Calculated properties

Formula	Symmetry	System	Functional	Remark	Result
gaseous (cyclopentadienyl)indium (InCp)	-	In atom (bonded to 5 C), free gas-phase molecule	RPBE ΔSCF on r2SCAN+rVV10 geometries	its lab check passed, but lacked some of these elements	In 3d5/2 core-level shift vs. In bonded to 3 C in gas-phase TMIn 0.13 eV
amorphous form of InGaZnO₄	-	Ga atom (bonded to 6 O; 3.91 Å from the defect) at an O vacancy holding one H (charge +1; as H on metal; the missing O was bonded to 3 In and 1 Ga; nearest metals In at 1.9 Å, In at 2.1 Å, Ga at 2.4 Å, In at 2.4 Å and Ga at 3.3 Å)	HSE06 on r2SCAN geometries	such values missed their lab check; a learned potential made the glass; includes a lasting rearrangement of the glass	⁷¹Ga NMR quadrupolar coupling parameter C_Q 21.1 MHz
gas-phase ion-pair process e⁻ + Ir(NH₂)₂ → Ir(NH₂)⁺ + NH₂⁻ + e⁻	-	-	CCSD(T)//ωB97X-D3(BJ)	not checked against measurements	thermodynamic energy threshold E_thr at 0 K 11.13 eV
wurtzite aluminium nitride	-	silicon interstitial	r2SCAN with HSE06 band edges	a lower state may be missing; the guest may have taken a host atom's site; an unsure finite-size correction	zero-phonon line energy E_ZPL for capture of an electron by the defect with charge +4 3.02 eV; lattice relaxation energy for electron capture by the +4 charge state 1.56 eV; PL FWHM (300 K, electron capture, initial charge +4) 0.69 eV
surface reaction AlH(CH₃)₂I(ads) + ScI₂(ads) → AlH(CH₃)I(ads) + Sc(CH₃)I₂(ads) on Al/Sc-terminated Al₃Sc(111)	-	-	optB88-vdW//rev-vdW-DF2	this method puts whole depositions too far uphill	reaction energy E_rxn, non-interacting separate adsorbates -0.21 eV
α-cristobalite SiO₂(101) slab terminated by 4.9 single Si–OH groups per nm² of surface	-	etch step (*O)3Si(SH) + HF(g) + H2O(g) → (*O)2SiF(SH) + *OH + H2O(g) (HF breaking the Si-O back bond, with H2O as the proton's relay), lateral cell size: 1.63 nm²	transition-state theory on HSE06-D3(BJ)//r2SCAN+rVV10 with a CCSD(T) cluster correction	r2SCAN+rVV10 missed its lab check on barriers; the products lie above the transition state	log10 of the elementary-step rate constant in s⁻¹ from the adsorbed state at T = 25 °C -12.8; log10 of the elementary-step rate constant in s⁻¹ from the adsorbed state at T = 250 °C -1.8; log10 of the elementary-step rate constant in s⁻¹ from the adsorbed state at T = 600 °C 4.2
polar orthorhombic (Pca21) ZrO₂ with Zn on 3.12% of the cation sites and Mo on 3.12% of the cation sites	-	zero stress, single Zr₃₀ZnMoO₆₄ SQS, single domain, axis 1 ∥ long axis, axis 3 ∥ P (fluorite reference)	DFT (LDA)	not checked against measurements	C11 375 GPa; C22 377 GPa; C33 361 GPa; C23 128 GPa; C13 119 GPa; C12 153 GPa
RuCl₃* → RuCl₂* + Cl* on Ru(0001)	-	-	rev-vdW-DF2	this method missed its lab check; no saddle, as the path falls straight to the products; the top lies below the separated reactants or products	ΔE_max of the proposed path vs. adsorbed reactant -0.08 eV
the gas-phase reaction BBr3(py) → BBr3 + pyridine	-	py: pyridine	PBE0-D3(BJ)	this method missed its lab check	bond strength as the dissociation enthalpy at T = 298 K 125.9 kJ mol⁻¹; entropy of reaction, ΔS_rxn (T = 298 K, P = 1 bar) 170 J/(mol K)
In-Ga-Zn oxide (amorphous, 1:3:2 metal atomic ratio)	-	O atom (bonded to 1 In, 1 Ga and 1 Zn; 2.98 Å from the defect) at interstitial H (charge +1; as a hydroxyl; nearest metals Ga at 2.4 Å, Zn at 2.6 Å, In at 2.6 Å, Ga at 2.7 Å and Zn at 2.9 Å)	LAK on r2SCAN geometries	such values missed their lab check; a learned potential made the glass	NQCC C_Q for ¹⁷O 4.74 MHz
gas-phase dissociative ionization e⁻ + Si(NMe2)3(OMe) → Si(NMe2)2(OMe)⁺ + NMe2 + 2 e⁻	-	-	r2SCAN-D4//ωB97X-D3(BJ)	not checked against measurements	thermodynamic energy threshold E_thr at 0 K 9.31 eV
one added water molecule (whole or as two hydroxyls) in amorphous In-Ga oxide (In:Ga = 2:1)	-	at a site beside a void where it rests at charge 0 as two hydroxyls, with O bonded to In at 2.12 Å, In at 2.27 Å, In at 2.50 Å, and O bonded to Ga at 1.99 Å, In at 2.12 Å	HISS	a learned potential made the glass; not checked against measurements, and a related check on crystals missed; one site in one model	dissociation energy ΔE_diss (intact molecule → two hydroxyls) -0.36 eV
gas-phase reaction AlH2(dmap) → AlH(CH3N(CH3)CH2CH(CH2)O) + H2	-	dmap: 1-dimethylamino-2-propoxide	ωB97M-V//PBE0-D3(BJ)	not checked against measurements	ΔH_r(T = 298 K) 131.6 kJ mol⁻¹
cobalt metal	Fm-3m	one carbon atom captured by a single vacancy, ferromagnetic state, vacancies in thermal equilibrium, CH₄ and H₂ partial pressures both 1 bar, provided no compound forms	RPBE	not checked against measurements	log₁₀ c_eq (dissolved C atoms per host atom, T = 100 °C) -36.5; log₁₀ c_eq (dissolved C atoms per host atom, T = 400 °C) -17.5; log₁₀ c_eq (dissolved C atoms per host atom, T = 800 °C) -8.5
gas-phase silyl group transfer between TiCl₄ and Si₂Cl₆ producing Ti(SiCl₃)Cl₃ and SiCl₄	-	-	ωB97X-D3(BJ)	-	entropy of activation at 298 K and 1 bar (singlet pathway, from separated reactants) -187.0 J/(mol K); zero-point energy correction to the activation enthalpy from separated reactants (singlet pathway) 1.6 kJ mol⁻¹
tetragonal (P42/nmc) Hf0.5Zr0.5O2 with Si on 6.25% of the cation sites	-	clamped to the polar phase's (001) plane at 0% biaxial strain, in its own lowest orientation, one quasi-random Hf15Zr15Si2O64 cell	r2SCAN+rVV10	the tetragonal cell is distorted, and is tetragonal only on average	Bader charge of Si (average) 3.31 e; Bader charge of Hf (average) 2.73 e; Bader charge of Zr (average) 2.70 e; Bader charge of O (average) -1.37 e
polar orthorhombic (Pca21) Hf0.5Zr0.5O2 with Gd on 6.25% of the cation sites, Ce on 3.12% of the cation sites and compensating vacancies on 1.56% of the O sites	-	stress-free, one quasi-random Zr15Hf14Gd2CeO63 cell	DFT-PBEsol	not checked against measurements	a 5.263 Å; b-axis lattice constant 5.068 Å; c 5.101 Å
Si(100)-(2×1), with one F on each dimer atom	-	etch step (*Si)2(*SiF)SiF + MeOH(g) → (*Si)2(*SiF)Si(OCH3) + HF(g) (MeOH replacing F), 1.18 nm² cell	HSE06-D3(BJ)//r2SCAN+rVV10	r2SCAN+rVV10 missed its lab check on barriers	barrier height ΔE‡ above the adsorbed pre-reaction complex 0.85 eV; transition-state energy relative to the separated reactants 0.38 eV; E(TS) − E(adsorbed products) 0.78 eV; overall reaction barrier, taken as the greatest climb from any state to a later one on the energy profile including desorption 0.85 eV
NiCl2 adsorbed on Ni/Si-terminated NiSi(111)	-	-	r2SCAN+rVV10//rev-vdW-DF2	the same calculation in rev-vdW-DF2 missed its lab check	adsorption energy, with more negative values meaning stronger binding -4.05 eV; ΔE_f (vs. Ni(s), HCl(g), H₂(g)) -2.98 eV
dititanium nitride	P4₂/mnm	lithium atom occupying a titanium lattice site, Δμ_i ≤ 0 and vacancy E_f ≥ 0 as the only bounds on the rich limits, no limits from other compounds	optB86b-vdW on r2SCAN geometries	not checked against measurements	solution energy of Li under Ti-rich conditions, relative to bulk Li 2.03 eV; solution energy of Li under N-rich conditions, relative to bulk Li -0.15 eV
a-HfO₂ with a surface OH coverage of 6.7 per nm²	-	reaction O-H* + Hf(MeCp)2Me(OMe) → O-Hf(MeCp)2(OMe)* + CH4 (Hf(MeCp)2Me(OMe) = methoxo(methyl)bis(methylcyclopentadienyl)hafnium), 1.19 nm² periodic slab model	rev-vdW-DF2//r2SCAN+rVV10	r2SCAN+rVV10 missed its lab check on barriers; a lower path may exist; one patch of a glass that a learned potential made	barrier height measured from the adsorbed state 0.90 eV; transition-state energy relative to the separated reactants -0.40 eV
second transition state in the aqueous oxidation of the Ge-Si bond of GeH(SiH3)(OH)-SiH3 (a cluster model of SiGe) by HO2⁻	-	3 further explicit waters, etchant at 1 mol/L, multistep oxidation; at this point: Ge-O forms, Ge-Si breaks and O-O breaks	B3LYP-D4/C-PCM	-	length of the Ge–Si bond to the leaving group 2.788 Å; magnitude of the imaginary wavenumber 402 cm-1; Ge-O distance (forming bond) 2.584 Å; bond angle between the attacking and departing groups 37 °
polar orthorhombic (Pca21) ZrO2 with Gd on 6.25% of the cation sites and Ta on 6.25% of the cation sites	-	stress-free, one quasi-random Zr28Gd2Ta2O64 cell, single domain, axis 1 the long one and 3 along the polarization as counted from fluorite	DFT-HSE06	not checked against measurements	C44 86 GPa; C55 78 GPa; C66 117 GPa
a-Al₂O₃ with a surface OH coverage of 7.2 per nm²	-	reaction O-[C3H9Si]* + MoO2Cl2 → O-MoOCl2(O[C3H9Si])* at a full inhibitor layer of chlorotrimethylsilane (bound by SiMe3Cl + H* → SiC3H9* + HCl; 2.7 per nm²), 1.11 nm² periodic slab model	r2SCAN+rVV10	one patch of a glass that a learned potential made; the slab has a lower form	reacting Si-O distance at the transition state (shorter of two) 1.90 Å; transition-state Si-O distance of the reacting pairs, longer of the two 1.95 Å; d_TS(Mo–O), reacting atoms 2.08 Å
W(C₂H₅)Cl₄* → W(C₂H₄)Cl₄* + H* on W(110)	-	-	RPBE//rev-vdW-DF2	this method puts whole depositions too far uphill	reaction energy E_rxn, non-interacting separate adsorbates -0.49 eV
reaction Ni(tmeda)Cl2* → Ni(CH3N(CH3)CH2CHN(CH3)CH3)Cl2* + H* on Al/Ni-terminated NiAl(110)	-	tmeda: tetramethylethylenediamine	RPBE//rev-vdW-DF2	may be bound too weakly, as this method favours another spin	activation barrier relative to the adsorbed reactant 2.63 eV; E_TS − E(gas-phase reactant) 2.55 eV
AlEt3 adsorbed on β-Si3N4(0001) with 6.0 F and 6.0 NH per nm²	-	coverage 0.67 per nm², reacted: split into AlC4H10F (with F from the surface, on F) and C2H5 (on Si), 1 Al-C bond opened	RPBE-D3//r2SCAN+rVV10	not checked against measurements; counts from the monomer, though the vapour can be largely dimers; other products may be lower	energy of reactive adsorption from the gas phase, negative for exothermic adsorption -1.18 eV
YNiSn	Pnma	relaxed using the r2SCAN functional, b the shortest axis and c the longest	r2SCAN + Boltzmann transport with a constant mean free path	this method missed its lab check; so anisotropic that a polycrystal's value can lie far from the mean	295 K ordinary Hall coeff. (low field, B along a, − for electrons, + for holes) 5.29 ×10⁻¹⁰ m³/C; ordinary R_H (B ∥ b, B → 0, 295 K) -0.620 ×10⁻¹⁰ m³/C; low-field ordinary Hall coefficient R_H at 295 K for B ∥ c 3.05 ×10⁻¹⁰ m³/C; ordinary Hall effect (OHE) coefficient averaged over orientations at 295 K (weak field, negative for electrons) 2.57 ×10⁻¹⁰ m³/C
wurtzite Al0.75Sc0.25N with Gd on 8.33% of the cation sites	-	stress-free, one quasi-random Al32Sc12Gd4N48 cell	r2SCAN+rVV10	not checked against measurements	a 3.285 Å; c 5.051 Å
wurtzite GaN co-doped with Zn (16.7% of cation sites) and Si (16.7% of cation sites)	-	(0001) film, +2% biaxial strain, one Ga₃₂Zn₈Si₈N₄₈ SQS	DFT-r2SCAN	not checked against measurements	a 3.218 Å; c 5.086 Å
aqueous-phase silicon–oxygen bond cleavage by HF with participation of H₃O⁺ in hydrogen silsesquioxane modeled as the SiH₃–OSiH₃ cluster	-	3 extra explicit H2O, [preassociated etchant] = 1 M, associative alternative to the lowest-energy path found	PBE0-D3(BJ)/SMD//B3LYP-D4	this method missed its lab check; rough, as a constrained structure stands in for a saddle	Gibbs free energy barrier at 25 °C (largest rise from the reactants or any preceding minimum) 61.5 kJ mol⁻¹
LiPt	P-6m2	-	PBEsol + Boltzmann transport with electron-phonon scattering	the same calculation in r2SCAN missed its lab check	ρ_ph along the a axis at 295 K 3.46 μΩ cm; electrical resistivity due to phonon scattering at 295 K, current along c 11.0 μΩ cm; phonon-limited electrical resistivity at 295 K from the direction-averaged conductivity 4.48 μΩ cm; electron mean free path at 295 K, ρλ/ρ_ph 22.7 nm